Simulation summary

V2WOs (Fm-3m) / r2SCAN / incompressibility 291 GPa
GdBiS₃ (R3c) / r2SCAN+rVV10, without spin-orbit coupling, averaged at 300 K, over all directions / mean hole effective mass m_h* 0.52 m_e
KMgP (P4/nmm), (001) facet / r2SCAN+rVV10 / surface energy per unit area 0.3 J/m^2
Ce₂MgNi₂ (P4/mbm) / r2SCAN+rVV10 / mass per unit volume 6.99 g/cm^3 / decomposition energy ΔE_d (compound minus competing phases) 99 meV per atom / cohesion energy 4.28 eV per atom / DOS at the Fermi level 1.28 per eV per atom
CdBiAs (P3m1) / r2SCAN+rVV10 / magnetic moment 0.0 μ_B/atom
MoIr3 (P63/mmc), (10-10) surface / r2SCAN / electron work function 5.2 eV
TlTeF5 (Pnma), (001) surface / r2SCAN+rVV10 / surface energy per unit area 0.2 J/m^2
Co₈PdGe₈Te₇ (P1) / r2SCAN / shear elastic modulus 70 GPa / modulus of elasticity 173 GPa
potassium hexachlorotantalate(V) (R-3) / r2SCAN+rVV10 / shear elastic modulus 8 GPa / modulus of elasticity 21 GPa
Hf3MnN (Cmcm) / r2SCAN / shear elastic modulus 89 GPa / modulus of elasticity 219 GPa
NbPtMoS₇ (C2/m), without spin polarization / r2SCAN+D4 / mass per unit volume 5.13 g/cm^3 / DOS at the Fermi level 0.203 per eV per atom
ordered BaMg₀.₁₂₅Zn₁.₈₇₅O₃ (Fmm2), (100) facet / r2SCAN / surface energy per unit area 0.8 J/m^2
Rb₂LiScCl₆ (Fm-3m) / r2SCAN+rVV10 / mass per unit volume 2.89 g/cm^3 / decomposition energy ΔE_d (compound minus competing phases) -18 meV per atom / cohesion energy 3.96 eV per atom
Ga₂SiTe (I-42d) / HSE06+D3 / ΔE_f -0.2 eV per atom
Zr₂₆FeP₂₇ (Fm-3m) / PBEsol / ΔE_f -1.4 eV per atom
Y₇Mn₈SbTe₈O₄₈ (P-1), element: Sb / harmonic phonons (r2SCAN+U, with PBEsol+U's Born charges) / lowest optical phonon frequency at Γ from r2SCAN+U (negative if imaginary) 37 1/cm / highest Γ-point phonon frequency without LO-TO splitting (r2SCAN+U) 760 1/cm / r2SCAN+U frequency of the lowest cell-doubling zone-boundary phonon (imaginary modes listed as negative) 56 1/cm / r2SCAN+U most negative phonon frequency (0 if no imaginary modes) 0 1/cm / maximum phonon frequency (r2SCAN+U) 763 1/cm / ⟨ω_ph⟩ (r2SCAN+U) 376 1/cm
pyrochlore scandium disilicate (Fd-3m), Sb substituting for Si (SbSi) / the study of a defect (r2SCAN, against HSE06's band edges, with one trapped carrier's self-interaction removed) / defect formation energy E_f (E_F at midgap, most favorable chemical potentials) 0.84 eV
SrBiVO₅ (P-1) / PBEsol / magnetic moment 0.0 μ_B/atom
Mg₁₇CdAl₁₁ (Cm), (110) facet / RPBE / N adsorption energy (RPBE) -0.60 eV
scheelite calcium tungsten oxide / HSE06 / calculated E_gap 5.7 eV
Ti₃GeO₈ (C222) / evGW0 / calculated E_gap 4.6 eV
Cu2HgGeTeS3 (Cm) / r2SCAN+rVV10 / incompressibility 71 GPa
Tl₂PbBi (P4mm) / r2SCAN / shear elastic modulus 11 GPa / modulus of elasticity 29 GPa
In2AlP3 (I-4m2) / HSE06 / ΔE_f -0.5 eV per atom
CuIn2Se4 (I-4) / r2SCAN+rVV10 / average volume per atom 26 Å^3/atom
In2SiTe6 (C2/c) / r2SCAN+rVV10 / ΔE_f -0.2 eV per atom
Ga₄SnS₇ (Pc), (010) facet / r2SCAN / ionization energy 6.1 eV
β′-Mg₉Si₅ / HSE06 with spin-orbit coupling / calculated E_gap 0.2 eV
Ti₃V₃Ge₅ (C2/m) / r2SCAN / mass per unit volume 6.74 g/cm^3 / decomposition energy ΔE_d (compound minus competing phases) -11 meV per atom / cohesion energy 4.91 eV per atom / DOS at the Fermi level 0.43 per eV per atom
Ba₉Ca₁₇SnO₂₇ (P3m1) / r2SCAN0 / ΔE_f -2.9 eV per atom
barium hexafluorohafnate (Cmme) / HSE06 / calculated E_g (direct) 9.58 eV
Zr₂TiN (R-3m) / r2SCAN / mass per unit volume 5.96 g/cm^3 / decomposition energy ΔE_d (compound minus competing phases) 159 meV per atom / cohesion energy 6.13 eV per atom / DOS at the Fermi level 0.58 per eV per atom